Calculated properties

## MgLaLiAs2 (space group Pmmm), at 5 gigapascals
SevenNet-0 (machine-learned potential) results
V/N: 20.5 Å³ per atom

## Zn3Sn2CdO6 (space group Pmm2)
MACE-MPA-0+D3(BJ) (machine-learned potential) results
frequency of the lowest Γ-point optical mode (negative values denote imaginary frequencies): 41.78 cm-1

## CoPb2Se2Te (space group P3m1)
vdW-DF-cx results
V/N: 24.5 Å³ per atom

## Ga4Ni3Pt (space group R3), ε_biax = +1% in the (0001) plane
PBE results
calculated energy band gap: 0.00 eV

## GeSc2TiO6 (space group R3)
LDA results
unit-cell parameter a: 5.236 Å
c lattice constant: 14.34 Å
density: 4.484 g cm⁻³
average nearest-neighbor distance: 1.981 Å
shortest O nearest-neighbour distance: 1.873 Å
longest O–neighbour distance in the first coordination sphere: 2.168 Å

## WTi2VO8 (space group Pmmm), on the lattice of WNb2VO8
PBE results
DOS within ~0.4 eV of E_F: 0.469 states/eV per atom
spin polarization near E_F: 54.35 %

## Rb2BiCuCl6 (space group Fm-3m)
PBEsol results
calculated minimum vertical band gap: 1.832 eV

## Tl2BiAsSnS6 (space group P3)
LDA results
unit-cell parameter a: 6.619 Å
c lattice constant: 7.248 Å
density: 6.060 g cm⁻³
average nearest-neighbor distance: 2.559 Å

## Fe4GeO8 (space group P-1)
PBE+U results
E_form: -1.75 eV atom⁻¹

## WAl6O12 (space group R-3)
MS2 results
remark: doubtful
average electron effective mass: 6.38 m_0

## NaBiTi2O6 (space group P4mm)
PBE results
remark: doubtful
average electron effective mass: 1.02 m_0

## Cs4PbSnSe6 (space group Cm)
PET-OMat-S (machine-learned potential) results
remark: without LO-TO splitting
highest-frequency Γ mode without LO–TO splitting: 247 cm-1

## Sn4La3 (space group Cmcm), -2.25% strain along [010], no Poisson relaxation
MACE-MPA-0 (machine-learned potential) results
strain energy E_s: 4.531 meV/atom
stress along the uniaxial loading direction (positive for tension): -2.134 GPa

## BaPbSn2O6 (space group P4/mmm), +2.4% shear strain between [100] and [001]
MACE-MPA-0 (machine-learned potential) results
strain energy E_s: 1.998 meV/atom
τ: 1.865 GPa

## Zn3Mg3S4Se2 (space group Cm)
WC results
remark: doubtful: it relaxed to a cell whose proportions differ from the given one's by over 8%
average electron effective mass: 0.29 m_0

## VSSe (space group P-6m2), spins ferromagnetic
LDA results
DOS within ~0.2 eV of E_F: 0.965 states/eV per atom
spin polarization near E_F: -5.44 %
max. atomic spin moment m_s: 0.294 μ_B

## Al2CuPtNi2 (space group P-4m2)
PBE results
DOS within ~0.2 eV of E_F: 0.622 states/eV per atom

## AgSrAs (space group P63/mmc)
MACE-MPA-0 (machine-learned potential) results
bulk modulus: 48 GPa

## ZrHfCa2O6 (space group I4/m)
SevenNet-0 (machine-learned potential) results
E_form: -3.30 eV atom⁻¹

## AlIn2As3 (space group I-4m2), under uniaxial strain of -3% in the [110] direction
PBEsol results
V/N: 26.1 Å³ per atom

## GaAlPSb (space group Pm)
PBEsol results
density: 4.281 g cm⁻³
average nearest-neighbor distance: 2.428 Å
unit-cell parameter a: 5.757 Å
cell parameter along the b axis: 4.093 Å
c lattice constant: 8.212 Å
β (conventional cell): 90.05 deg

## hexagonal BN, ε_biax = -1.5% in the (0001) plane
rev-vdW-DF2 results
calculated energy band gap: 3.61 eV
measured: unstrained BN (hexagonal, P63/mmc): band gap = 6.4 eV (approximate)

## SiO2 (space group P6422), under uniaxial strain of -0.5% in the [11-20] direction
PET-OMAD-S (machine-learned potential) results
strain energy E_s: 0.132 meV/atom
stress along the uniaxial loading direction (positive for tension): -0.603 GPa

## Ru3PtNiSi5 (space group P4mm)
PBE results
density: 9.036 g cm⁻³
average nearest-neighbor distance: 2.526 Å
unit-cell parameter a: 2.959 Å
c lattice constant: 14.64 Å
average distance from the Ru site to its first coordination shell: 2.620 Å